First-principles data

Calculations on cubic LaMn₂ [Fd3̄m, #227] with SevenNet-l3i5 (machine-learned potential) (remark: not the ground state; without LO-TO splitting) yield a top optical phonon of 155 cm⁻¹.
With PET-OMat-S (machine-learned potential), we obtain for cubic CoRhTaZn [F4̄3m, #216] (remark: without LO-TO splitting) a top optical phonon of 202 cm⁻¹.
With HSE12s, we obtain for tetragonal CdO₂Pb₄S₁₂Sr₄Zn [P4̄, #81] (remark: without LO-TO splitting) a top optical phonon of 562 cm⁻¹.
Calculations on tetragonal CuPt₅Zn₄ [P4/mmm, #123] with PET-OMat-S (machine-learned potential) (remark: without LO-TO splitting) yield a top optical phonon of 213 cm⁻¹.